First-principles data

| Formula | Case | Method | Remark | Result |
|---|---|---|---|---|
| hydroxylated bixbyite In2O3(111), with 3.4 bridging OH per nm² | surface In atom (bonded to 5 O, and to Cl of the adsorbate; 1.3 Å below the adsorbate-free surface's top heavy atom) beside reacted HCl (split into Cl (on In) and H (on O)), coverage 0.56 per nm² | PBEsol ΔSCF on r2SCAN+rVV10 geometries | its lab check passed, but had no case like this; its calibration, in a metal, may not carry over; other products may be lower | EB(In 3d5/2) (adsorbate-free surface E_vac = 0, calibrated to one experimental line) 448.70 eV |
| In interstitial in a-La2Si2O7 | midgap Fermi level | PBEsol on r2SCAN geometries | not checked against measurements; a learned potential made the glass | minimum-energy charge state q 1 e |